First-principles data

At the r²SCAN with HSE06's shift level, melt-quenched amorphous SnO₂-ZnO-In₂O₃ (31.8 mol% ZnO and 2.6 mol% In₂O₃, balance SnO₂) (remark: a learned potential made the glass) shows a refractive index at a wavelength of 633 nm of 2.072.
According to r²SCAN with HSE06's shift, melt-quenched amorphous In₂O₃–Al₂O₃–SnO₂ (54.4 mol% In₂O₃, 21.1 mol% Al₂O₃, 24.6 mol% SnO₂) (remark: a learned potential made the glass) has a refractive index at a wavelength of 633 nm of 2.006.
According to r²SCAN with HSE06's shift, melt-quenched amorphous SnO₂–HfO₂–In₂O₃–ZnO (57.9 mol% SnO₂, 25.1 mol% HfO₂, 9.3 mol% In₂O₃, 7.7 mol% ZnO) (remark: a learned potential made the glass) has a refractive index at a wavelength of 633 nm of 2.063.
According to r²SCAN with HSE06's shift, melt-quenched amorphous ZnO-SnO₂-In₂O₃ (24.9 mol% SnO₂ and 8.1 mol% In₂O₃, balance ZnO) (remark: a learned potential made the glass) has a refractive index at a wavelength of 633 nm of 2.099.